Computed values

At the r2SCAN molecular dynamics level, the recoil ejection of Al from the surface of bare NiAl(110) (kick along the outward normal to the Al atom, which has 6 Al-Ni and 4 Al-Al bonds to the surface and is outermost, 0.92 nm² cell at 0 K, one trajectory after a recoil of 6.623 eV) shows a magnetic moment within the Al's atomic spheres (at 7.91 fs) of 0.00 μB, a magnetic moment within the Al's atomic spheres (at 16.28 fs) of 0.00 μB, a magnetic moment within the Al's atomic spheres (at 23.92 fs) of 0.00 μB, a magnetic moment within the Al's atomic spheres (at 34.25 fs) of 0.00 μB, a magnetic moment within the Al's atomic spheres (at 46.12 fs) of 0.00 μB and a magnetic moment within the Al's atomic spheres (at 57.36 fs) of 0.00 μB.
According to r2SCAN molecular dynamics, the recoil ejection of Al from the surface of bare α-Al2O3(1-102) (outward normal impulse on the aluminum atom, bound to the surface via 5 oxygen neighbors and recessed 0.41 Å from the highest atom, recoil energy 19.8 eV, one trajectory in a 1.22 nm² cell at 0 K) has a magnetic moment within the Al's atomic spheres (at 42.14 fs) of 0.01 μB, a magnetic moment within the Al's atomic spheres (at 51.17 fs) of 0.01 μB, a magnetic moment within the Al's atomic spheres (at 61.05 fs) of 0.01 μB, a magnetic moment within the Al's atomic spheres (at 71.77 fs) of 0.00 μB and a magnetic moment within the Al's atomic spheres (at 83.26 fs) of 0.02 μB.